Computed values

Si4TeS3 in P-1, no. 2
functional: r2SCAN+D4
D_calc: 3.26 g/cc
energy relative to the most stable decomposition products: 431 meV atom⁻¹

SrCu2Ga3 in Cmcm, no. 63
functional: r2SCAN+rVV10
D_calc: 6.66 g/cc
energy relative to the most stable decomposition products: -2 meV atom⁻¹
atomisation energy per atom: 3.59 eV/atom
Fermi-level density of states: 0.18 per eV per atom